Calculated properties

r2SCAN+rVV10 gives the (123) surface of Pt$_8$GaAs in P4/m (remark: perhaps lowered by a distortion) a surface energy of 1.42 J/m2.
r2SCANh predicts that InSb31O48 in P1 has a computed band gap of 3.04 eV.
DFT-PBEsol predicts that ZnTa$_3$S$_6$ in P6$_3$/mcm has a bulk modulus of 75 GPa.
r2SCAN+rVV10 gives KLiSc$_2$Te$_4$ in Cmcm a magnetic moment of 0.00 μB/atom.
r2SCAN+rVV10 predicts that the (001) surface of Ta3Pd6Hg2 in Immm has a work function of 3.93 eV.
DFT-HSE06 predicts that InGaSeS in R3m has a computed least direct gap of 1.71 eV and a computed band gap with spin-orbit coupling of 1.70 eV.
DFT-r2SCAN predicts that LaSmO$_2$I$_2$ in Pmma (remark: 4f levels left out) has a computed band gap of 4.14 eV.
DFT-r2SCAN gives the (100) surface of LaTh$_3$CN$_3$ in Pm$\bar{3}$m an adsorption energy of whole H2 in r2SCAN of -0.10 eV.